Calculated properties

r²SCAN+rVV10 run on a free-standing (0001) film of 6 cation layers cut from wurtzite (P63mc) GaN, 2×2 cell, with 1 × (NH2⁻ added on the positive face and H⁺ added on the negative face) per 35 Å² cell (remark: not checked against measurements; without spin, though a triplet is lower in r2SCAN+rVV10; includes the effect of the field from its faces' net charge; it may have no barrier to the lower form; only metastable) finished: surface excess stress per side of the slab, parallel to the 6.37 Å cell axis (negative if compressive) = -1.78 N/m, excess in-plane normal force per unit width per face perpendicular to the 6.37 Å cell edge (positive in tension) = -1.12 N/m, unsigned excess shear stress τ per film face along the cell's 6.37 Å side = 0.58 N/m